DFT results

VO (P-62m) / r2SCAN / formation energy: -2.04 eV per atom; vs experiment: VO (face-centred cubic, Fm-3m): formation enthalpy -431.8 kJ/mol (298 K)
cubic Tl3SbS4 (I-43m) / HSEsol / formation energy: -0.28 eV per atom
cubic Be5B7 (P-43m) / PBE / formation energy: -0.02 eV per atom
hexagonal Mo3W3Na2Se6 (P-6) / r2SCAN / formation energy: -0.65 eV per atom
rhombohedral RhAgF6 (R-3) / r²SCAN+rVV10 / formation energy: -1.60 eV per atom
monoclinic PtAgF6 (C2/c) / r2SCAN / formation energy: -1.48 eV per atom
hexagonal vanadium mononitride (P63/mmc), non-spin-polarized / r2SCAN / formation energy: -1.22 eV per atom; vs experiment: VN (Fm-3m): formation enthalpy -217.1 kJ/mol, or -1.125 eV/atom (298.15 K)
rhombohedral BiAc3Se3 (R3c) / r²SCAN+rVV10 / formation energy: -2.06 eV per atom
rhombohedral Sn2CuYLi4 (R3m) / r2SCAN / formation energy: -0.43 eV per atom
cubic Au2Ca (Fd-3m) / PBE / formation energy: -0.63 eV per atom
orthorhombic ZnPt2Mo (Pmma), non-spin-polarized / r2SCAN / formation energy: -0.43 eV per atom
Ca2NiN2 (I4/mmm) / PBE / formation energy: -0.66 eV per atom
trigonal Ti2LiS4 (P-3m1) / r2SCAN / formation energy: -1.58 eV per atom
monoclinic Li4H7N3 (C2) / HSE06 / formation energy: -0.51 eV per atom
FeAl3 (P42/mnm) / r2SCAN / formation energy: -0.21 eV per atom; vs experiment: FeAl3 (C2/m): formation enthalpy -112.1 kJ/mol (298 K)
Cr2TaO6 (P42/mnm) / r²SCAN+U / formation energy: -2.59 eV per atom
triclinic Ta2Hf2O9 (P-1) / r2SCAN / formation energy: -3.40 eV per atom
trigonal Zr3Sc3Li7S13 (P3m1) / r2SCAN / formation energy: -1.83 eV per atom
tetragonal rubidium aluminate (I-42d) / r2SCAN / formation energy: -2.79 eV per atom
NaLi(N3)2 (P-1) / r2SCAN / formation energy: -0.14 eV per atom
orthorhombic BeMnZr (Cmcm) / r2SCAN / formation energy: -0.12 eV per atom
trigonal ReV2BaO8 (P-3m1) / r2SCAN / formation energy: -2.53 eV per atom
orthorhombic Al2MgSiP4 (Cmc21) / r2SCAN / formation energy: -0.60 eV per atom
monoclinic lithium pertechnetate (P21/c) / r2SCAN / formation energy: -1.78 eV per atom